Formula & Case & Method & Remark & Activation energy of the vacancy hop relative to Ni's own (barrier difference less binding) [eV] \\
\hline
Sn on Ni's site in amorphous Ni50Ta50 & mean over sites & PBEsol on r2SCAN geometries & the same calculation in r2SCAN missed its lab check; a learned potential made the glass; only 1 site gave a value; sites were chosen for an easy hop of the host's atom & 0.51 \\
Re-for-Ni substitution in amorphous Ni$_{50}$Ta$_{50}$ & average over sites & r2SCAN meta-GGA & this method missed its lab check; a learned potential made the glass; only 2 sites gave a value; sites were chosen for an easy hop of the host's atom & -0.29 \\